Simulation summary

PBEsol predicts that the Rh adatom on RhSi(100) (B20 structure, Rh/Si termination) (most stable termination, unreconstructed) (remark: not checked against measurements) has a ΔEf^eff vs. stoichiometric bulk at 300 °C of 1.28 eV. B2GP-PLYP-D3(BJ)//ωB97X-D3(BJ) predicts that the gas-phase dissociative ionization e⁻ + Zr(NHMe)4 → Zr(NHMe)3⁺ + NHMe + 2 e⁻ (remark: not checked against measurements) has a thermochemical threshold at 0 K of 9.29 eV. optB88-vdW//rev-vdW-DF2 predicts that the reaction Mo((CH3)3CN)2(N(CH3)2)2* → Mo((CH3)3CN)(N(CH3)2)2* + (CH3)3CN* on Mo(110) precovered with 3.4 N(CH3)2 per nm² (simulation cell of 1.75 nm² in the surface plane) (remark: the same calculation in rev-vdW-DF2 missed its lab check on clean surfaces' barriers; it binds differently on the clean surface) has an ETS(covered) − ETS(clean), both relative to the gas phase of 4.65 eV. r2SCAN predicts that tin-doped germanium (Fd-3m) with a substitutional dopant concentration of 3.4×10²⁰ cm⁻³ (0.781 at.%) (periodic neutral impurities, r2SCAN lattice of the undoped host, spin-orbit coupling neglected, conduction band minimum taken at the L point) (remark: not checked against measurements) has a ΔE of the lowest split CBM level (doped minus undoped) of -0.001 eV, an unfolding weight of the lowest-energy CBM sublevel of 75 %, a doping-induced shift of the second-lowest level of the split conduction band edge of 0.051 eV and a spectral weight of the second-lowest CBM-derived level of 21 %. LAK on r²SCAN geometries predicts that an O atom (bonded to 1 In, 2 Ga and 1 Zn; 2.68 Å from the defect) at interstitial H (charge -1; as a hydroxyl; nearest metals Zn at 2.5 Å, Ga at 2.6 Å, In at 2.8 Å, In at 2.9 Å and In at 3.0 Å) in amorphous oxide with a metal composition of In:Ga:Zn = 2:3:1 (remark: such values missed their lab check; a learned potential made the glass; metals trap two of the electrons, and in HSE06 such forms are almost never as stable as charge +1; includes a lasting rearrangement of the glass) has a C_Q(¹⁷O) of -1.98 MHz. r²SCAN on HSE06 geometries predicts that a substitutional Sn impurity paired with a substitutional N impurity in diamond cubic silicon (space group Fd-3m, no. 227) (charge 0, spin 1/2, about C3v symmetry, nucleus: Si with 1 N at 1.87 Å and 3 Si at 2.36 to 2.43 Å, 3.61 Å from the atom with the most spin, mean of 3 alike) has a N↑ − N↓ in the atom's Voronoi cell of 0.030 electrons. r²SCAN on r²SCAN+rVV10 geometries gives a surface Al atom (bonded to 3 O, and to F of the adsorbate; 0.7 Å above the adsorbate-free surface's top heavy atom) beside reacted NF3 (split into NO (with O from the slab, with no bond to the surface) and 3 × F (on Al)) on pristine (0001) facet of α-phase Al2O3 (adsorbed at an areal density of 0.73/nm²) (remark: other products may be lower) a ground-state Bader charge of Al of 2.49 e and a net Bader charge of the core-ionized aluminum atom, core-hole charge included of 3.00 e. transition-state theory on r²SCAN+rVV10 gives isopropoxodimethylaluminium adsorbed on a full inhibitor layer of bis(dimethylamino)dimethylsilane (bound by SiMe2(NMe2)2 + H* → SiC4H12N* + C2H7N; 2.1 per nm²), less one molecule per cell, on amorphous SiO2 with 4.1 OH/nm² (1.45 nm² slab cell, gas phase at 10 Pa) (remark: not checked against measurements; one patch of a glass that a learned potential made; the reference layer relaxed to a lower form; the slab has a lower form; with estimated vibrations) a log10 of the equilibrium fractional coverage by the intact molecule at 250 °C, ignoring reactions of -0.2. RPBE//rev-vdW-DF2 gives the step in which adsorbed H2O and adsorbed I react to give adsorbed HI and adsorbed OH on Rh(111) (remark: not checked against measurements) a reaction energy for separately adsorbed reactants and products of 2.07 eV. vdW-DF2 gives Cr(CO)6 adsorbed on bare NiAl(110) (coverage 1.08 per nm², reacted: split into CrC5O5 (on Al and Ni) and CO (on Ni), 1 Cr-C and 1 C-O bonds opened and 1 Cr-O bond formed) (remark: the same calculation in r2SCAN+rVV10 missed its lab check; other products may be lower) an energy of reactive adsorption from the gas phase, negative for exothermic adsorption of -0.41 eV. ωB97M-V//ωB97X-D3(BJ) predicts that the gas-phase ion-pair formation e⁻ + CH2F2 → CHF2⁺ + H⁻ + e⁻ (remark: not checked against measurements) has a thermochemical threshold at 0 K of 12.12 eV. harmonic transition-state theory on RPBE//rev-vdW-DF2 predicts that the elementary step NHNH* → 2NH* on the Ru(10-15) surface has a log₁₀ of the forward rate constant kf (s⁻¹) at 200 °C of 7.2, a log₁₀ of the forward rate constant kf (s⁻¹) at 300 °C of 8.3, a log₁₀ of the forward rate constant kf (s⁻¹) at 400 °C of 9.1, a log10 of the reverse rate constant in s⁻¹ at 300 °C, per site at unit coverages of -6.6 and a log10 of the reactive sticking probability at 300 °C of 0.0.